DFT results

LaF3(0001), ligand transfer F* + CCl4 → Cl* + CFCl3, which hands Cl to a top La atom (originally bonded to 9 F), 1.33 nm² cell by HSE06-D3(BJ)//r2SCAN+rVV10 (remark: r2SCAN+rVV10 missed its lab check on barriers; a lower path may exist; other bonds change too) → activation barrier relative to the adsorbed state 1.84 eV, relative energy of the transition state, with the separated reactants as zero 1.24 eV, reverse barrier from the adsorbed products 2.21 eV, overall energy barrier, desorption included (largest energy rise from any state to any later state) 1.84 eV
amorphous SiO2 (4.1 OH/nm²), etch step (*O)3Si(OH) + HF(g) → (*O)3SiF + H2O(g) (HF replacing OH), at a site where one Si atom starts bonded to O at 1.60, O at 1.63, O at 1.64, O at 1.64 Å, 1.45 nm² cell by HSE06-D3(BJ)//r2SCAN+rVV10 (remark: r2SCAN+rVV10 missed its lab check on barriers; one patch of a glass that a learned potential made; one site of one small amorphous model; the surface is metastable, as it has a lower form) → activation barrier relative to the adsorbed state 1.36 eV
GeS2 in non-crystalline form, reaction S-S + H2 → S-H + H-S of one molecule with one S-S bond, at one 2.05 Å bond picked for a low transition state and as typical, with the attacked S bonded to 1 S and 1 Ge, and the leaving S to 1 S and 1 Ge at an angle of 100° to the bond by rev-vdW-DF2 on r2SCAN+rVV10 geometries (remark: barely checked against measurements; a learned potential made the glass; other bonds change too; probably about 0.2 eV too low, to judge by coupled cluster on molecules) → E_act with respect to the molecule's most favorable state next to the bond 1.83 eV
H-covered Si(001)-(2×1) with rebonded SB step edges, apart from the reacting sites, reaction SiH2Cl2(g) → SiH2Cl* + Cl* (dissociative adsorption) at two neighbouring rebonded atoms at a step's foot (bare Si and bare Si), 4.73 nm² cell by r2SCAN+rVV10 (remark: this method missed its lab check on barriers; a lower path may exist) → activation barrier relative to the adsorbed state 0.14 eV, ΔE‡ measured from the infinitely separated reactants -0.21 eV, reverse reaction barrier 2.33 eV, overall energy barrier (largest rise from any state to a later one) 0.14 eV
F-terminated β-Ga2O3(010) (11.6 F/nm²), ligand transfer F* + SiBr(CH3)3 → Br* + SiF(CH3)3, which hands Br to a top Ga atom (originally bonded to 3 F and 2 O), 1.37 nm² cell by RPBE//r2SCAN+rVV10 (remark: r2SCAN+rVV10 missed its lab check on barriers; the surface is metastable, as it has a lower form) → activation barrier relative to the adsorbed state 0.45 eV, relative energy of the transition state, with the separated reactants as zero 0.65 eV, reverse barrier from the adsorbed products 0.78 eV
β-Si3N4(0001) substrate with reactive-site densities of 6.0 NH2/nm² and 6.0 NH/nm², reaction N-H* + HfI4 → N-HfI3* + HI (first ligand exchange), 1.50 nm² cell by rev-vdW-DF2//r2SCAN+rVV10 (remark: r2SCAN+rVV10 missed its lab check on barriers; a lower path may exist) → activation barrier relative to the adsorbed state 0.48 eV
clean Y2O3(111), bixbyite (D5_3) structure, ligand transfer O* + Hacnac → O-H* + acnac* (acnac = 4-iminopent-2-en-2-olate), which hands acnac to a top Y atom (originally bonded to 5 O), 1.94 nm² cell by rev-vdW-DF2//r2SCAN+rVV10 (remark: not checked against measurements; the ligand ends on another atom) → activation barrier relative to the adsorbed state 0.01 eV, relative energy of the transition state, with the separated reactants as zero -1.65 eV, Ea,rev 0.53 eV, overall barrier (largest rise from any state to a later one) 0.01 eV
GaN(0001) with F:Ga(top) = 3:4, etch step *GaF2 + HF(g) → *GaF2-F + H (on 1 N) (HF splitting its H-F bond), 1.05 nm² cell by RPBE//r2SCAN+rVV10 (remark: not checked against measurements; the polar slab has an unscreened field) → activation barrier relative to the adsorbed state 1.50 eV, relative energy of the transition state, with the separated reactants as zero 0.97 eV
clean Ge(100)-p(2×2) with buckled dimers, reaction SiCl3* → SiCl2* + Cl* (further dissociation; following Si2Cl6 → SiCl3* + SiCl3*; the grafted Si is bonded to one Ge of the surface; SiCl3 = trichlorosilyl), 1.28 nm² cell by rev-vdW-DF2//r2SCAN+rVV10 (remark: not checked against measurements; the saddle may be that of another motion) → activation energy barrier (Ea) 1.02 eV, reverse reaction barrier 0.82 eV
bare bixbyite In2O3(111), etch step CH2F2(g) → CH2F (on 1 O) + F (on 2 In) (CH2F2 breaking its C-F bond), 1.78 nm² cell by RPBE//r2SCAN+rVV10 (remark: not checked against measurements) → activation barrier relative to the adsorbed reactants 1.57 eV, transition-state energy minus the sum of the isolated reactant energies 1.56 eV, activation energy of the reverse reaction 2.82 eV
Ta2O5 in non-crystalline form, reaction Ta-O + H2S → Ta-SH + H-O of one molecule with one Ta-O bond, at one 1.94 Å bond picked for a low product, with the attacked Ta bonded to 6 O, and the leaving O to 2 Ta at an angle of 133° to the bond by PBE0-D3(BJ) on r2SCAN+rVV10 geometries (remark: barely checked against measurements; a learned potential made the glass; other bonds change too; probably about 0.2 eV too low, to judge by coupled cluster on molecules; the search is unsure in glasses with a metal; includes the molecule's move from another atom, where it may react more easily; the attacked bond doesn't fully break; a higher saddle may lie on the way) → E_act with respect to the molecule's most favorable state next to the bond 3.64 eV
anatase TiO2(001) without adsorbates, etch step *TiCl + HCl(g) → *TiCl-Cl + H (on 1 O) (HCl splitting its H-Cl bond; once the site has reacted with 1 HCl), 1.28 nm² cell by r2SCAN+rVV10 (remark: not checked against measurements; a barrierless path may exist; a higher saddle may lie on the way; the saddle covers only a later part of the step; the surface is metastable, as it has a lower form) → activation barrier relative to the adsorbed state 0.37 eV, relative energy of the transition state, with the separated reactants as zero -0.01 eV, overall barrier (largest rise from any state to a later one) 0.37 eV